First-principles data

Formula, Space group, Case, Theory, Remark, Formation enthalpy [eV]
hafnium zirconium nitride (Hf4ZrN5), "R-3m, No. 166", "C_i^0, 30-atom cell, from the pure elements", PBEsol, -, 4.62
SiGe7, "Pmm2, No. 25", "Ge_i^0, 32-atom cell, Si-rich", vdW-DF, doubtful: it includes the strain energy of another functional's geometry, 4.48
BaSr3 intermetallic, "Fm-3m, No. 225", "V_Ba^0, 32-atom cell, Ba-rich", MACE-MPA-0 (machine-learned potential), -, 0.78
SnGe4SiN8, "C2/m, No. 12", "Si_Ge^0 (6-fold site), 28-atom cell, from the pure elements", LDA, doubtful: it includes the strain energy of another functional's geometry, -2.58
Pb3S2Se, "I4/mmm, No. 139", "V_Pb^0 (next to 2 S and 4 Se), 30-atom cell, from the pure elements", SevenNet-0 (machine-learned potential), -, 1.36
indium gallium antimonide (In4GaSb5), "R3m, No. 160", "Sb_i^0, 30-atom cell, from the pure elements", PET-OMAD-S (machine-learned potential), -, 1.70
zirconium chromium nitride (Zr4CrN5), "Immm, No. 71", "V_Zr^0 (site 2 of 2), 30-atom cell, from the pure elements", PBEsol, -, 4.09
3R-CaSi2, R-3m, "neutral Ca vacancy, 48-atom cell, Si-rich", r²SCAN, -, 1.23